DFT results

When the reaction Al* + 3 F* + 3 Ga(NMe2)3(g) → Al vacancy + Al(NMe2)3(g) + 3 GaF(NMe2)2(g) at a top Al atom (originally bonded to 3 F and 3 O) on fluorinated α-Al2O3(0001) with 10.2 F/nm² (rebuilt surface, 1.37 nm² simulation cell) is calculated with RPBE//r2SCAN+rVV10 (remark: r2SCAN+rVV10 missed its lab check on which materials etch; the starting site has a lower form; the surface has many rebuilt forms, and lower ones may exist), the overall reaction energy per atom removed is 3.50 eV. When the reaction O-H* + Ru(EtCp)2 → O-Ru(EtCp)* + EtCpH (Ru(EtCp)2 = bis(ethylcyclopentadienyl)ruthenium) at a full inhibitor layer of acetic acid (bound by AcOH + OH* → C2H3O2* + H2O; 3.9 per nm²), less one molecule per cell, on a-Ta2O5 with a surface OH coverage of 4.7 per nm² (1.27 nm² periodic slab, gas held at 10 Pa) is calculated with transition-state theory on HSE06-D3(BJ)//r2SCAN+rVV10 (remark: not checked against measurements; one patch of a glass that a learned potential made; other bonds change too; the slab has a lower form; with estimated vibrations), the Arrhenius desorption energy E_des of the gaseous product, T = 250 °C is 1.10 eV and the log10 k_des (k_des in s⁻¹) for the gaseous product at 250 °C is 9.0. When the gas-phase dissociative ionization e⁻ + SiH(NEt2)2 → SiH(NEt2)⁺ + NEt2 + 2 e⁻ is calculated with r2SCAN-D4//ωB97X-D3(BJ) (remark: not checked against measurements), the thermodynamic threshold energy at 0 K is 9.73 eV. When an H atom (neighbours In at 1.92 Å (which has 5 O), In at 1.98 Å (5 O); nearest O at 2.46 and 2.51 Å) at interstitial H (charge -1; as H on metal; nearest metals In at 1.9 Å, In at 2.0 Å, Ga at 2.8 Å, Ga at 3.0 Å and In at 3.1 Å) in amorphous InGaZnO_x (In/Ga/Zn molar ratio 10/1/1) is calculated with r2SCAN (remark: such values missed their lab check, which had only other elements; a learned potential made the glass; usually not the lowest form at this charge), the ²H quadrupole coupling C_Q (eQV_zz/h) is 0.031 MHz and the η (EFG) is 0.87. When interstitial H in amorphous InGaZnO4 of low density (5.24 g/cm³) (168-atom sample no. 1, Fermi level at the conduction band minimum, against ½H2) is calculated with HSE06 (relaxed in HSE06) (remark: a learned potential made the glass; the activation energy is too high, to judge by measurements), the formation plus migration energy for long-range diffusion, from the lowest-energy site, charge state +1 is 0.47 eV. We ran RPBE + transition-state theory with r2SCAN vibrations on Al2Ti in Cmmm (0.2 at.% Al excess, a < b) (remark: the same calculation in r2SCAN missed its lab check on diffusion in compounds; a lower path may exist) and found that its diffusion activation energy Q of Al along [100] for net transport, not tracer diffusion, at 300 °C is 2.90 eV, its log10 D_Al (cm²/s) at 100 °C, ∥ a, net transport, not tracer is -39.2, its log10 D_Al (cm²/s) at 300 °C, ∥ a, net transport, not tracer is -26.2 and its log10 D_Al (cm²/s) at 400 °C, ∥ a, net transport, not tracer is -22.4. We ran ωB97M-V/SMD//B3LYP-D4 with 12 explicit outer waters on the acid dissociation [Ru(C6H5O2)(H2O)4]²⁺ ⇌ [Ru(C6H4O2)(H2O)4]⁺ + H⁺ in water (ligand, in any protonation state: catecholate) (remark: this method missed its lab check; the method's mean absolute error on like measurements is 1.6 log units) and found that its −log₁₀ K_a (T = 25 °C) is 2.1 and its standard molar Gibbs energy of reaction at 25 °C is 11.9 kJ/mol. We ran r2SCAN on r2SCAN+rVV10 cells on amorphous LaAlO3 (remark: a learned potential made the glass) and found that its static dielectric constant is 16.14 and its electronic dielectric constant is 3.48. When SiH3Cl on clean TiN(100) (molecular adsorption, coverage 0.86 nm⁻²) is calculated with RPBE (remark: the same calculation in r2SCAN+rVV10 missed its lab check; the program warned about an electronic state; at best metastable, as a reacted form is lower in r2SCAN+rVV10), the adsorption energy E_ads (negative = exothermic) is -0.03 eV. When polar orthorhombic (Pca21) Hf0.5Zr0.5O2 with Lu on 6.25% of the cation sites and compensating vacancies on 1.56% of the O sites ((001) film, equibiaxial strain 0%, one SQS realization, cell contents Hf15Zr15Lu2O63) is calculated with LDA (remark: not checked against measurements), the mean static dielectric constant at fixed strain is 22.5, the low-frequency dielectric constant along the growth direction at constant strain is 23.6, the tr(ε_∞)/3 is 5.25, the static dielectric constant for E ∥ a (long axis), clamped cell is 19.8, the constant-strain static dielectric constant, b-axis component is 24.1 and the static relative permittivity ε_r along the polar c-axis at constant strain is 23.6. We ran r2SCAN on 3.0×10²¹ cm⁻³ As-doped SiC (polytype 4H, P63mc, Si-site dopant fraction 6.25%) (neutral dopant in a periodic supercell, quasi-cubic site with 4 C neighbors, undoped r2SCAN lattice parameters, 3m site symmetry, without SOC) (remark: not checked against measurements; another form is close in energy, and other methods may prefer it) and found that its free-electron density normalized to the dopant density (n/N_dop) is 1. When gaseous CoHCl2⁻ (quartet, anion of: dichlorohydridocobalt) is calculated with ωB97X-D3(BJ), the Co-H internuclear distance is 1.613 Å, the distance from the cobalt centre to a ligand chlorine atom is 2.251 Å, the angle Cl-Co-Cl is 120 ° and the Cl–Co–H valence angle is 120 °. When an F atom (in C5HF6O2; bonded to C; F-C 1.33 Å; one of 2 alike) of reacted hexafluoroacetylacetone (enol) (split into C5HF6O2 (on Hf) and H (on O)) on bare m-HfO2(-111) surface (at a coverage of 0.76/nm²) is calculated with r2SCAN on r2SCAN+rVV10 geometries (remark: other products may be lower), the ground-state partial charge on F from Bader analysis is -0.66 e, the final-state partial charge on F from Bader analysis, including the charge of the core hole is 0.07 e and the Bader electrons gained by the adsorbate upon core-hole creation (overestimates the charge transfer) is 0.10. When an extra Ni atom in hydrogenated amorphous silicon carbonitride (SiCN:H) with 39% H (charge +2, Fermi level at mid-gap, mean over cells' lowest sites) is calculated with DD-PBE0 on r2SCAN geometries (remark: not checked against measurements; the glass is a bond-switching model; the glass settled further in some cells; this method may prefer other sites), the dissolution energy with respect to a free Ni atom is -0.14 eV. When near-interfacial V_O defect with one N atom added, a-HfO2 on a-InGa3Zn2O8 (within non-crystalline HfO2, 2.0 Å from interface no. 1) is calculated with HSE06 (remark: one site in one model; includes a wider rearrangement of the stack; a lower structure may be missing; not checked against measurements), the energy released on binding a free N atom, with the defect in charge state +2 both before and after is 1.25 eV, the binding energy of N relative to a free N atom (positive if bound), Fermi level at the VBM of amorphous InGa3Zn2O8 is 7.69 eV, the energy gain on capture of a free N atom (positive if bound), Fermi level at the centre of the a-InGa3Zn2O8 gap is 4.82 eV and the binding energy of N relative to a free N atom (positive if bound), Fermi level at the CBM of amorphous InGa3Zn2O8 is 2.33 eV. We ran PBEsol on the Σ33 [1-10](441) symmetrical tilt grain boundary in face-centered cubic aluminum (remark: not checked against measurements) and found that its work of separation is 1.78 J/m². When wurtzite AlN with La on 33.3% of the cation sites ((0001) film at 0% biaxial strain, one quasi-random Al32La16N48 cell) is calculated with r2SCAN+rVV10, the average QTAIM atomic charge of Al is 2.47 e, the average QTAIM atomic charge of La is 1.79 e and the average QTAIM atomic charge of N is -2.24 e. We ran r2SCAN on an Er substitutional in cubic diamond (carbon) and found that its Q_Bader(Er), q = +2 is 1.58 e, its Q_Bader(Er), q = +1 is 1.54 e, its Q_Bader(Er), q = 0 is 1.51 e and its Q_Bader(Er), q = -1 is 1.45 e. When the Mo_{i} defect in zinc blende silicon carbide (growth conditions chosen to minimise the dopant's formation energy, Mo chemical potential -0.3 eV referenced to the element) is calculated with r2SCAN with HSE06 band edges (remark: a lower state may be missing; an unsure finite-size correction; not checked against measurements), the energy of formation for net charge +4 with the electron chemical potential at the VBM is 6.23 eV and the energy of formation for net charge +3 with the electron chemical potential at the VBM is 6.38 eV. When the reaction [C6H15O3Si]* + Hf(NEtMe)4 → NEtMe* + [C6H15O3Si]Hf(NEtMe)3* (Hf(NEtMe)4 = tetrakis(ethylmethylamido)hafnium) at a full inhibitor layer of trimethoxy(propyl)silane (bound by Si(nPr)(OMe)3 → SiC6H15O3* + ½ H2; 1.9 per nm²) on bare Ru(0001) (1.57 nm² cell, gas at 10 Pa) is calculated with transition-state theory on optB88-vdW//r2SCAN+rVV10 (remark: not checked against measurements; with estimated vibrations), the log₁₀ of the net reaction rate per surface site (s⁻¹) at 150 °C, side reactions ignored is -25.8, the log₁₀ of the net reaction rate per surface site (s⁻¹) at 250 °C, side reactions ignored is -22.2 and the log₁₀ of the net reaction rate per surface site (s⁻¹) at 350 °C, side reactions ignored is -19.7. We ran rev-vdW-DF2 on SiI2 on the silicon-terminated (021) surface of C49-phase TiSi2 (lattice parameters a < c < b) (remark: this method missed its lab check on binding energies; an adsorbate has partly split; some starts fell apart, so it may be short-lived) and found that its Gibbs free energy change on adsorption (harmonic) at 200 °C and 10 Pa is -1.01 eV, its Gibbs free energy change on adsorption (harmonic) at 300 °C and 10 Pa is -0.74 eV and its Gibbs free energy change on adsorption (harmonic) at 400 °C and 10 Pa is -0.48 eV. We ran LC-ωPBE on a dangling bond on a Si atom bound to one other Si and two O atoms in the vicinity of the SiO2 interface on (110) Si0.75Ge0.25 pseudomorphic to Si (1.4 Å into the amorphous SiO2 from interface 1, total charge 0, reaction: Si• + H2O → Si-OH + H) (remark: one path at one site in one model; the released atom ends up bonded, not free; an end point may not be fully relaxed; more than one step, with one saddle converged; not checked against measurements) and found that its barrier height for the reverse reaction is 1.13 eV. We ran r2SCAN+rVV10 on polar orthorhombic ZrO2 (space group Pca2_1) with 6.25% of the cations replaced by La and 6.25% by Ta ((001) film, equibiaxial strain +2%, one SQS realization, cell contents Zr28La2Ta2O64) (remark: not checked against measurements) and found that its mean static dielectric constant at fixed strain is 30.4, its low-frequency dielectric constant along the growth direction at constant strain is 32.3, its tr(ε_∞)/3 is 5.05, its static dielectric constant for E ∥ a (long axis), clamped cell is 23.5, its constant-strain static dielectric constant, b-axis component is 35.4 and its static relative permittivity ε_r along the polar c-axis at constant strain is 32.3. When the reaction Hf(acac)* + F* + Hacac(g) → Hf(acac)2* + HF(g) at a top Hf atom (originally bonded to 6 F) on amorphous HfF4 (1.39 nm² cell) is calculated with ωB97M-V//r2SCAN+rVV10 (remark: not checked against measurements; a state may be metastable; one site of one small amorphous model), the reaction energy ΔE for taking up the ligand is -0.50 eV.